compound	case	method	remark	trap energy above the o-Hf<sub>0.5</sub>Zr<sub>0.5</sub>O<sub>2</sub> valence band maximum, +3/+2 transition [eV]
V_O–2H complex near the o-Hf<sub>0.5</sub>Zr<sub>0.5</sub>O<sub>2</sub>(100)/a-SiO<sub>2</sub> interface	5.7 Å into the amorphous SiO2 from interface 1	HSE06	one site in one model; one charge is only metastable; the passivant doesn't stay bonded at the defect; includes a wider rearrangement of the stack; this method missed its lab check	-0.53